HSE06 on r2SCAN+rVV10 geometries predicts that the 180° domain wall on (100) in polar orthorhombic (Pca21) HfO2 (with the tetragonal pattern kept and the polar layers shifted by half a cell, strained across the polar axis by 0% along a and -1.5% along b) (remark: not checked against measurements; no true barrier, as the top lies below an end in this method) has a domain-wall migration barrier for a one-step shift of the whole wall, with O staying in its cation tetrahedron of -3.0 mJ/m².